Experiment gives ZnGeN2 (Pna21) a band gap of 3.4 eV (direct). When ZnGeN2 (R-3m) is calculated with DD-r2SCANH, the calculated band gap Eg is 2.08 eV.
Experimentally, PbO2 (β, P42/mnm) has an optical gap of 1.7 eV. When PbO2 (Pnnm) is calculated with PBEsol (remark: doubtful: the gap is so narrow that the bands may be crossed or inverted), the calculated band gap Eg is 0.03 eV.